DFT results

Formula, Space group, Case, Theory, Result
Hf₂ZrSiO₈, I4̄2m, -, MACE-MPA-0 (machine-learned potential), formation energy from the elements -3.44 eV atom⁻¹
FeSbS₄, P6̄m2, -, DFT (r2SCAN), magnetic moment per atom 0.38 μB per atom
SnSiC₂, P6₃mc, -1% strain applied along the [0001] axis, GW (G₀W₀@PBE), computed minimum vertical band gap 2.967 eV
CoCuIn2, P-6m2, -, DFT-PBEsol, magnetic moment per atom 0.21 μB per atom